First-principles data

* LaLuO3 in C2/m: MACE-MPA-0+D3(BJ) (machine-learned potential) incompressibility 130 GPa
* SnSiC2 in R3m: DFT-PBEsol incompressibility 169 GPa
* HfMoN2 in P-6: PET-OMat-S (machine-learned potential) incompressibility 274 GPa
* Cd4Te3Se in P-43m: PET-OMat-S+D3(BJ) (machine-learned potential) incompressibility 43 GPa